r2SCAN run on KSbS₂ (No. 15), (001) surface plane, film 8.9 angstroms in thickness (remark: doubtful: it includes the strain energy of another functional's geometry) finished: surface energy = 0.17 J/m²
PBE run on CaLi2 (I4/mmm), (100) surface, 5.7 Å film finished: work function = 2.90 eV
rSCAN run on GaAl₅P₄Sb₂ (No. 8), substitutional magnesium impurity at the aluminum site (site 3 of 5), 20% Mg doping (remark: doubtful) finished: net spin moment of the cell = 0.331 μB, largest spin moment on one atom = 0.117 μB
PET-OMat-S (machine-learned potential) run on MoAlSi (P3212), Sn substituting for Al, 1 in 9 finished: substitution energy = 1.34 eV
PBEsol run on TaMoTe₄, 2D sheet finished: lattice constant a = 3.532 Å, lattice constant b = 6.112 Å, mean distance to the nearest neighbour = 2.725 Å, height between the outermost atoms = 3.800 Å, mean distance from Te to its 3 nearest neighbours = 2.745 Å
PBE run on LiI (No. 225), (110) surface plane, film 4.3 angstroms in thickness finished: mean distance to the nearest neighbour = 2.691 Å, distance between the film's outermost nuclei = 2.467 Å, shortest distance between two atoms = 2.691 Å
r2SCAN run on nantokite (CuCl), substitutional bromine impurity at the chlorine site, substitution level 1/16 finished: lattice constant a = 5.375 Å, mean distance from the doped site to its 4 nearest neighbours = 2.445 Å, change in volume per atom = 0.972 %
HSE06@PBE run on 2H-SiC, (101̄0) surface plane, 8.0 Å thick hydrogen-passivated film finished: ionization potential = 5.61 eV